DFT results

We ran r²SCAN on NaInTe2 in Ibam and found that its formation enthalpy is -0.75 eV per atom. We ran r²SCAN on Ca2DyPd3 in No. 65 and found that its formation enthalpy is -0.78 eV per atom. When Zn5Se4S in I-4 is calculated with r2SCAN+rVV10, the formation enthalpy is -0.85 eV per atom. We ran r²SCAN on A15 Zr3Hg and found that its formation enthalpy is -0.22 eV per atom. We ran r2SCAN+rVV10 on ZnInAsTe in No. 31 and found that its formation enthalpy is -0.44 eV per atom. When SrYPd2 in No. 123 is calculated with r²SCAN, the formation enthalpy is -0.75 eV per atom. When V5Se2 in No. 139 is calculated with r2SCAN+rVV10, the formation enthalpy is -0.45 eV per atom. When Mg8Hg8Zn16TeSe31 in No. 8 is calculated with HSEsol, the formation enthalpy is -0.84 eV per atom. We ran r²SCAN on Na2ZnSiSe4 in No. 82 and found that its formation enthalpy is -0.96 eV per atom. We ran r²SCAN on CaNb4O11 in No. 182 and found that its formation enthalpy is -3.02 eV per atom. When LuGaO3 in No. 194 is calculated with r²SCAN, the formation enthalpy is -2.97 eV per atom. When Ta2VC3 in No. 164 is calculated with r²SCAN, the formation enthalpy is -0.61 eV per atom. When LiNbO3-type PbZnO3 in No. 161 is calculated with r2SCAN+rVV10, the formation enthalpy is -1.28 eV per atom. We ran r2SCAN+U+rVV10 on TmBiTe3 in R3m and found that its formation enthalpy is -0.93 eV per atom. We ran r²SCAN on ZrTi3Ge2 in No. 107 and found that its formation enthalpy is -0.72 eV per atom. In experiments on Zn3P2 (P42/nmc), the formation enthalpy is -159 kJ/mol (298 K, relative to white phosphorus). We ran r²SCAN on α-zinc phosphide in No. 137 (no spin) and found that its formation enthalpy is -0.28 eV per atom.